Computed values

We ran MN12-SX on Rb3AsS4 in I-43m and found that its theoretical smallest valence-to-conduction band gap at the same k-point is 3.388 eV and its mh* (harmonic average over directions) is 1.865 m₀.
We ran ωB97X on C₂₈H₂₆N₄S₄ in P1̄, No. 2 (at a pressure of 3 GPa) and found that its theoretical smallest valence-to-conduction band gap at the same k-point is 4.562 eV.